Simulation summary

triclinic Cu2MnP2O8 (P1, no. 1) by r2SCAN+U -> ratio of bulk modulus to shear modulus 2.10, longitudinal wave velocity 5.78 km/s, shear wave velocity 3.12 km/s, Debye-averaged speed of sound 3.48 km/s, Debye characteristic temperature 461 K, minimum phonon thermal conductivity 1.3 W/m-K
hexagonal Ru3PrB2 (P6/mmm, no. 191) by r²SCAN -> real permittivity ε′ at 633 nm -0.90, absorptive part ε2 of the complex permittivity for 633 nm light 15